DFT results

a-SiO₂ with an OH site density of 4.1 sites/nm², bis(2,4-dimethylpentadienyl)ruthenium adsorbed on a full inhibitor layer of acetic acid (bound by AcOH + OH* → C2H3O2* + H2O; 3.4 per nm²), 1.45 nm² surface unit cell; transition-state theory on HSE06-D3(BJ)//r2SCAN+rVV10 (remark: not checked against measurements; one patch of a glass that a learned potential made; the slab has a lower form; with estimated vibrations); Arrhenius activation energy for molecular desorption (250 °C) 0.70 eV; log10 of the first-order rate constant for molecular desorption in s⁻¹ at 150 °C 10.6; log10 of the first-order rate constant for molecular desorption in s⁻¹ at 250 °C 12.2